{"compound": "LiAuSe", "space_group": "P6_3/mmc, hexagonal", "method": "PBEsol", "remark": "without LO-TO splitting", "highest zone-center phonon frequency [cm⁻¹]": 226}
{"compound": "CuSbBr2I2", "space_group": "P2/m, monoclinic", "system": "under an applied pressure of 1.5 GPa", "method": "LDA+U", "remark": "doubtful", "hole mass (harmonic mean over directions) [m_e]": 0.598}
{"compound": "WMo2VS8", "space_group": "P3m1, trigonal", "method": "PBE+D3(BJ)", "formation energy [eV per atom]": -0.99}
{"compound": "GeSnSSe3", "system": "2D form", "method": "PBEsol", "remark": "doubtful", "electron affinity [eV]": 5.59}
{"compound": "YCl", "space_group": "R-3m", "method": "rev-vdW-DF2", "remark": "doubtful: the average over energy may be far from the value at the Fermi level itself, and can even change the other way", "density of states within about 0.2 eV of the Fermi level [states/eV per atom]": 1.662}
{"compound": "CrCS", "space_group": "Pmn2_1, orthorhombic", "system": "under biaxial strain of +0.8% in the (001) plane", "method": "SCAN", "volume [Å³ per atom]": 11.4}
{"compound": "Zn2Al3", "space_group": "C2/m, monoclinic", "system": "under biaxial strain of -1% in the (100) plane", "method": "MACE-MPA-0 (machine-learned potential)", "energy relative to the unstrained cell [meV/atom]": 0.454, "mean in-plane stress, positive in tension [GPa]": -0.441}
{"compound": "TaW3", "space_group": "Cmmm", "method": "SevenNet-0 (machine-learned potential)", "volume [Å³ per atom]": 16.7}
{"compound": "GeBi2Ga2Te7", "space_group": "P-3m1", "method": "rev-vdW-DF2", "density of states within about 0.4 eV of the Fermi level [states/eV per atom]": 0.336}
{"compound": "NbTi3Ge4Si4", "space_group": "C2, monoclinic", "method": "PBEsol", "density of states within about 0.4 eV of the Fermi level [states/eV per atom]": 0.307}
{"compound": "Cs2Pb2Cl3Br3", "space_group": "Cm, monoclinic", "system": "under biaxial strain of -1.6% in the (100) plane", "method": "PET-OMAD-S+D3(BJ) (machine-learned potential)", "volume [Å³ per atom]": 36.3}
{"compound": "pyrite-type RhSe2", "space_group": "Pa-3, cubic", "method": "PBE", "density of states within about 0.4 eV of the Fermi level [states/eV per atom]": 0.668}
{"compound": "NbTi3O8", "space_group": "C222, orthorhombic", "method": "PBE", "lattice constant a [Å]": 5.464, "lattice constant b [Å]": 9.736, "lattice constant c [Å]": 5.466, "density [g/cm³]": 4.163, "mean distance to the nearest neighbour [Å]": 1.970, "shortest distance from Ti to its first shell of neighbours [Å]": 1.948}
{"compound": "ordered Ge0.75Si0.25O2", "space_group": "Cmmm, orthorhombic", "system": "under biaxial strain of +1.5% in the (001) plane", "method": "PBE", "hole mass (harmonic mean over directions) [m_e]": 1.397, "energy relative to the unstrained cell [meV/atom]": 4.157, "mean in-plane stress, positive in tension [GPa]": 4.864}
{"compound": "ordered In0.5Ga0.5As", "space_group": "Cm, monoclinic", "system": "ε_[010] = +1.6%, uniaxial", "method": "PBE0", "calculated band gap [eV]": 1.32, "observed": "In0.5Ga0.5As (alloy, F-43m): band gap = 0.72 eV (polycrystal, 300 K, direct, n = 5e16 to 2.5e18 cm-3, photoconductivity)"}
{"compound": "W2GeSiO8", "space_group": "Imm2, orthorhombic", "method": "PBE", "volume [Å³ per atom]": 10.3}
{"compound": "PbSi5N8", "space_group": "Pm, monoclinic", "method": "PBE", "remark": "doubtful", "hole mass (harmonic mean over directions) [m_e]": 1.982}
{"compound": "MgAl2O4", "space_group": "Imma, orthorhombic", "method": "PET-OMat-S (machine-learned potential)", "lowest optical phonon at the zone centre (negative if imaginary) [cm⁻¹]": 225.2}
{"compound": "BaSrTi2O6", "space_group": "I4mm, tetragonal", "method": "rigid-ion Morse (force field)", "remark": "doubtful", "volume [Å³ per atom]": 12.5}
{"compound": "ordered Si0.5Ge0.5", "space_group": "P3m1, trigonal", "system": "under biaxial strain of -1% in the (10-10) plane", "method": "Tersoff (force field)", "volume [Å³ per atom]": 21.0}
{"compound": "cuprite (Cu2O)", "system": "ε_[110] = +1.5%, uniaxial", "method": "MACE-MPA-0 (machine-learned potential)", "lowest optical phonon at the zone centre (negative if imaginary) [cm⁻¹]": 55.21}
{"compound": "ZrW2", "space_group": "Fd-3m, cubic", "system": "+2.4% [111] uniaxial strain, lateral dimensions fixed", "method": "PBEsol", "mean distance to the nearest neighbour [Å]": 2.841, "shortest distance from W to its first shell of neighbours [Å]": 2.679, "longest distance from W to its first shell of neighbours [Å]": 2.722}
{"compound": "CaCuTiO4", "space_group": "I4mm, tetragonal", "system": "in the unit cell of SrCuTiO4", "method": "PBE", "density of states within about 0.2 eV of the Fermi level [states/eV per atom]": 0.097}
{"compound": "Na3NbO8", "space_group": "I-42m, tetragonal", "method": "PBE", "remark": "doubtful", "hole mass (harmonic mean over directions) [m_e]": 5.783}